Ni5Ge3 (C2/c); r2SCAN meta-GGA; Ni 3d partial density of states at the Fermi level per eV per Ni atom 0.65; Ge 4s partial density of states at the Fermi level per eV per Ge atom 0.039; Ge 4p partial density of states at the Fermi level per eV per Ge atom 0.32
Ti2Zn (Cmcm); r2SCAN meta-GGA; Ti 3d partial density of states at the Fermi level per eV per Ti atom 0.82; Zn 3d partial density of states at the Fermi level per eV per Zn atom 0.013
SrMg2Zn2In2 (R-3m); r2SCAN meta-GGA; Sr 4d partial density of states at the Fermi level per eV per Sr atom 0.56; Zn 3d partial density of states at the Fermi level per eV per Zn atom 0.007; In 5s partial density of states at the Fermi level per eV per In atom 0.013; In 5p partial density of states at the Fermi level per eV per In atom 0.32
Pd7Ga2Sn (I4/mmm); r2SCAN meta-GGA; Pd 4d partial density of states at the Fermi level per eV per Pd atom 0.15; Ga 4s partial density of states at the Fermi level per eV per Ga atom 0.073; Ga 4p partial density of states at the Fermi level per eV per Ga atom 0.24; Sn 5s partial density of states at the Fermi level per eV per Sn atom 0.060; Sn 5p partial density of states at the Fermi level per eV per Sn atom 0.35
Y4Pd3Sn (Pmm2); r2SCAN meta-GGA; Y 4d partial density of states at the Fermi level per eV per Y atom 0.96; Pd 4d partial density of states at the Fermi level per eV per Pd atom 0.11; Sn 5s partial density of states at the Fermi level per eV per Sn atom 0.030; Sn 5p partial density of states at the Fermi level per eV per Sn atom 0.56
AgZr4Se8 (R-3m); r²SCAN+rVV10; Ag 4d partial density of states at the Fermi level per eV per Ag atom 0.036; Zr 4d partial density of states at the Fermi level per eV per Zr atom 0.95; Se 4p partial density of states at the Fermi level per eV per Se atom 0.10
Lu2Co3Ga9 (Cmcm); r2SCAN meta-GGA; Lu 5d partial density of states at the Fermi level per eV per Lu atom 0.44; Lu 4f partial density of states at the Fermi level per eV per Lu atom 0.002; Co 3d partial density of states at the Fermi level per eV per Co atom 0.69; Ga 4s partial density of states at the Fermi level per eV per Ga atom 0.023; Ga 4p partial density of states at the Fermi level per eV per Ga atom 0.15
YRh3O6 (Cmmm); r2SCAN meta-GGA; Y 4d partial density of states at the Fermi level per eV per Y atom 0.022; Rh 4d partial density of states at the Fermi level per eV per Rh atom 0.56; O 2p partial density of states at the Fermi level per eV per O atom 0.14
Gd3WB7 (Cmcm); r2SCAN meta-GGA; Gd 5d partial density of states at the Fermi level per eV per Gd atom 0.26; Gd 4f partial density of states at the Fermi level per eV per Gd atom 0.021; W 5d partial density of states at the Fermi level per eV per W atom 0.42; B 2p partial density of states at the Fermi level per eV per B atom 0.078
V2FePd (P4/mmm); r2SCAN meta-GGA; V 3d partial density of states at the Fermi level per eV per V atom 1.02; Fe 3d partial density of states at the Fermi level per eV per Fe atom 0.52; Pd 4d partial density of states at the Fermi level per eV per Pd atom 0.15
YNbGe (I4/mmm); r2SCAN meta-GGA; Y 4d partial density of states at the Fermi level per eV per Y atom 0.49; Nb 4d partial density of states at the Fermi level per eV per Nb atom 0.80; Ge 4s partial density of states at the Fermi level per eV per Ge atom 0.008; Ge 4p partial density of states at the Fermi level per eV per Ge atom 0.26
LaPdZn11 (C2/m); r2SCAN meta-GGA; La 5d partial density of states at the Fermi level per eV per La atom 0.98; La 4f partial density of states at the Fermi level per eV per La atom 0.084; Pd 4d partial density of states at the Fermi level per eV per Pd atom 0.23; Zn 3d partial density of states at the Fermi level per eV per Zn atom 0.008
LaPd6As4 (P-6m2); r2SCAN meta-GGA; La 5d partial density of states at the Fermi level per eV per La atom 0.41; La 4f partial density of states at the Fermi level per eV per La atom 0.091; Pd 4d partial density of states at the Fermi level per eV per Pd atom 0.33; As 4s partial density of states at the Fermi level per eV per As atom 0.086; As 4p partial density of states at the Fermi level per eV per As atom 0.47
HfMn6Sn6 (P6/mmm); r2SCAN meta-GGA; Hf 5d partial density of states at the Fermi level per eV per Hf atom 0.70; Mn 3d partial density of states at the Fermi level per eV per Mn atom 1.11; Sn 5s partial density of states at the Fermi level per eV per Sn atom 0.048; Sn 5p partial density of states at the Fermi level per eV per Sn atom 0.26
NiMnVS4 (Imma); r2SCAN meta-GGA; Ni 3d partial density of states at the Fermi level per eV per Ni atom 0.52; Mn 3d partial density of states at the Fermi level per eV per Mn atom 0.12; V 3d partial density of states at the Fermi level per eV per V atom 0.59; S 3p partial density of states at the Fermi level per eV per S atom 0.13
Pd7AgSb2 (I4/mmm); r2SCAN meta-GGA; Pd 4d partial density of states at the Fermi level per eV per Pd atom 0.23; Ag 4d partial density of states at the Fermi level per eV per Ag atom 0.10; Sb 5s partial density of states at the Fermi level per eV per Sb atom 0.062; Sb 5p partial density of states at the Fermi level per eV per Sb atom 0.43
MgIr3B2 (P6/mmm); r2SCAN meta-GGA; Ir 5d partial density of states at the Fermi level per eV per Ir atom 0.20; B 2p partial density of states at the Fermi level per eV per B atom 0.087
La2RhPt3Al4 (P-4m2); r2SCAN meta-GGA; La 5d partial density of states at the Fermi level per eV per La atom 0.97; La 4f partial density of states at the Fermi level per eV per La atom 0.10; Rh 4d partial density of states at the Fermi level per eV per Rh atom 0.36; Pt 5d partial density of states at the Fermi level per eV per Pt atom 0.23; Al 3p partial density of states at the Fermi level per eV per Al atom 0.59
BaRh3 (R-3m); r2SCAN meta-GGA; Ba 5d partial density of states at the Fermi level per eV per Ba atom 0.24; Rh 4d partial density of states at the Fermi level per eV per Rh atom 1.18
TiNb2O6 (C2); r²SCAN+U; Ti 3d partial density of states at the Fermi level per eV per Ti atom 0.35; Nb 4d partial density of states at the Fermi level per eV per Nb atom 0.71; O 2p partial density of states at the Fermi level per eV per O atom 0.039
Fe2Co5Ni (I4/mmm); r2SCAN meta-GGA; Fe 3d partial density of states at the Fermi level per eV per Fe atom 0.28; Co 3d partial density of states at the Fermi level per eV per Co atom 0.49; Ni 3d partial density of states at the Fermi level per eV per Ni atom 0.41
CoPt3 (P4/mmm); r2SCAN meta-GGA; Co 3d partial density of states at the Fermi level per eV per Co atom 1.04; Pt 5d partial density of states at the Fermi level per eV per Pt atom 0.58
Mg5AgAl (C2/c); r2SCAN meta-GGA; Ag 4d partial density of states at the Fermi level per eV per Ag atom 0.039; Al 3p partial density of states at the Fermi level per eV per Al atom 0.42
HfTiRh (P4/nmm); r2SCAN meta-GGA; Hf 5d partial density of states at the Fermi level per eV per Hf atom 0.44; Ti 3d partial density of states at the Fermi level per eV per Ti atom 0.56; Rh 4d partial density of states at the Fermi level per eV per Rh atom 0.36
VCrMnRu (F-43m); r2SCAN meta-GGA; V 3d partial density of states at the Fermi level per eV per V atom 0.24; Cr 3d partial density of states at the Fermi level per eV per Cr atom 0.18; Mn 3d partial density of states at the Fermi level per eV per Mn atom 0.088; Ru 4d partial density of states at the Fermi level per eV per Ru atom 0.12
Ca2Ag3Au4 (Fmmm); r2SCAN meta-GGA; Ca 3d partial density of states at the Fermi level per eV per Ca atom 0.29; Ag 4d partial density of states at the Fermi level per eV per Ag atom 0.046; Au 5d partial density of states at the Fermi level per eV per Au atom 0.046
YMg5Au6 (P2/m); r2SCAN meta-GGA; Y 4d partial density of states at the Fermi level per eV per Y atom 0.87; Au 5d partial density of states at the Fermi level per eV per Au atom 0.054
RbAu3Ga2 (Pnma); r2SCAN meta-GGA; Au 5d partial density of states at the Fermi level per eV per Au atom 0.070; Ga 4s partial density of states at the Fermi level per eV per Ga atom 0.058; Ga 4p partial density of states at the Fermi level per eV per Ga atom 0.50
Y3Au2Zn4 (C2/m); r2SCAN meta-GGA; Y 4d partial density of states at the Fermi level per eV per Y atom 1.04; Au 5d partial density of states at the Fermi level per eV per Au atom 0.072; Zn 3d partial density of states at the Fermi level per eV per Zn atom 0.009
Hf2Ni2Si3 (Cmcm); r2SCAN meta-GGA; Hf 5d partial density of states at the Fermi level per eV per Hf atom 0.53; Ni 3d partial density of states at the Fermi level per eV per Ni atom 0.43; Si 3p partial density of states at the Fermi level per eV per Si atom 0.13
TiRhPdZn (I-4m2); r2SCAN meta-GGA; Ti 3d partial density of states at the Fermi level per eV per Ti atom 0.72; Rh 4d partial density of states at the Fermi level per eV per Rh atom 0.20; Pd 4d partial density of states at the Fermi level per eV per Pd atom 0.11; Zn 3d partial density of states at the Fermi level per eV per Zn atom 0.008
Y6CTe3S2 (C2/m); r2SCAN meta-GGA; Y 4d partial density of states at the Fermi level per eV per Y atom 0.67; C 2p partial density of states at the Fermi level per eV per C atom 0.081; Te 5s partial density of states at the Fermi level per eV per Te atom 0.007; Te 5p partial density of states at the Fermi level per eV per Te atom 0.089; S 3p partial density of states at the Fermi level per eV per S atom 0.050